With ωB97M-V//ωB97X-D3(BJ), we obtain for gaseous BCl2(NiPr2) (name: dichloro(diisopropylamino)borane) (remark: not checked against measurements) an adiabatic ionization potential of 8.55 eV.

With ωB97M-V//ωB97X-D3(BJ), we obtain for gaseous Mn(NH2)(CO)3 (name: amidotricarbonylmanganese) (remark: not checked against measurements; unsure, as CCSD(T) disagrees; a ground state's spin is unsure) an adiabatic ionization potential of 6.66 eV.

Calculations on gaseous VCl3(NiPr2) (name: trichloro(diisopropylamido)vanadium) with ωB97M-V//ωB97X-D3(BJ) (remark: not checked against measurements; the double hybrid and the other functionals disagree; the ion is at best metastable) yield an adiabatic ionization potential of 8.29 eV.